First-principles data

Calculations on Ni3Bi2Te2 (C2/m) with HISS yield a calculated band gap E_g of 0.00 eV.
Calculations on a Fe substitutional on Rh (4-fold site) in YRh6Si4 (P-6m2) (site fraction 1/18) with PBEsol yield a density of states within about 0.4 eV of the Fermi energy of 0.435 states/eV per atom.
With optB88-vdW, we obtain for the (111) Hf6Zr2N surface (Fm-3m) (d_slab = 10.3 Å) a density of states within about 0.2 eV of the Fermi energy of 1.279 states/eV per atom.
Calculations on a Re substitutional on Co in Co3Si (P63/mmc) (site fraction 1/18) with r²SCAN+rVV10 yield a density of states within about 0.4 eV of the Fermi energy of 1.040 states/eV per atom.
With r²SCAN, we obtain for AuRhGeS4 (Imma) an atomic volume of 18.5 Å³ per atom.
Calculations on the (11-20) MoRuGe surface (P-6m2) (d_slab = 10.5 Å) with r²SCAN+D3(BJ)+SOC yield a work function of 4.64 eV.
With HSE06, we obtain for a slab cut parallel to the (101) plane of Y5RuAg4 (around 10 Å in thickness, indices relative to the ordered structure's axes, outermost Ag exchanged for Cu) a density of states within about 0.2 eV of the Fermi energy of 0.654 states/eV per atom.
Calculations on the (101) surface of Y6In3O2 (I4/mmm) (9.1 Å film) with PBEsol yield a work function of 2.77 eV.